First-principles data

r2SCAN gives a defect pair of substitutional Bi and substitutional Bi in diamond cubic elemental silicon an Eb (Bi_Si[1+] + Bi_Si[1+] -> (Bi_Si-Bi_Si)[2+], positive = bound) of -0.43 eV.
r2SCAN with HSE06 band edges predicts that a vacancy on the O sublattice in CaMg(AsO4)F in C2/c (site 8f at 0.18 0.44 0.92, in the growth that favours it most) (remark: further charges may be stable) has a formation energy at the VBM for charge state +2 of -4.70 eV, a formation energy at the VBM for charge state +1 of -1.56 eV and a formation energy at the VBM for charge state 0 of 0.67 eV.